Computed values

Within r2SCAN meta-GGA, orthorhombic Sc2CaSi2 in Pnma, #62 (spin-paired calculation) is found to have a volume of 22.7 Å³ per atom.